Computed values

Task: estimate the r²SCAN result for Ti4VZn (C2/m, No. 12).
Answer: bulk modulus 116 GPa

Q: What does r²SCAN give for Y3Ag4In2 (C2/m, No. 12)?
A: The interband ε2 (0.5 eV) is 77, the interband ε2 (0.75 eV) is 56, the interband ε2 (1 eV) is 35, the interband ε2 (1.25 eV) is 24, the interband ε2 (1.5 eV) is 18 and the interband ε2 (2 eV) is 10.

Q: What does HSE06 give for C12H12FeO6 (P21/c, No. 14)?
A: The computed least direct gap is 1.28 eV.

Task: estimate the r²SCAN result for Na2GeTeS4 (I-4, No. 82).
Answer: computed least direct gap with spin-orbit coupling 2.02 eV

Task: estimate the r²SCAN result for K2MgHF3 (Immm, No. 71).
Answer: mean electron mass 0.81 m_e

Q: What does r²SCAN give for Hf2TiPd9 (P4/mmm, No. 123)?
A: The plasma frequency is 2.21 eV, the rms Fermi velocity is 4.26 ×10⁵ m/s, the resistivity times mean free path is 56.0 ×10⁻¹⁶ Ω m², the lowest plasma frequency is 1.44 eV, the highest plasma frequency is 2.50 eV and the resistivity times mean free path along best axis is 43.2 ×10⁻¹⁶ Ω m².

Q: What does r2SCAN+U give for Sr2CoRhO5 (Cmc21, No. 36)?
A: The field gradient Vzz (Co) is -10.7 ×10²¹ V/m², the field gradient's asymmetry (Co) is 0.69, the quadrupole coupling size (Co) is 109 MHz, the highest NQR line (Co) is 22.2 MHz, the field gradient Vzz (Rh) is -5.05 ×10²¹ V/m² and the field gradient's asymmetry (Rh) is 0.37.

Task: estimate the r²SCAN result for BiRhTiO6 (P312, No. 149).
Answer: states at the Fermi level per eV per atom of its element (Bi 6s) 0.047, states at the Fermi level per eV per atom of its element (Bi 6p) 0.012, states at the Fermi level per eV per atom of its element (Rh 4d) 1.11, states at the Fermi level per eV per atom of its element (Ti 3d) 0.076 and states at the Fermi level per eV per atom of its element (O 2p) 0.20